Simulation summary

r2SCAN meta-GGA predicts that KTl2AgH4 [No. 44] (remark: doubtful: the cell and its end members may not have kept one structure) has a mixing energy relative to Tl3AgH4 and K3AgH4 in the Imm2 structure of -15.68 meV per atom.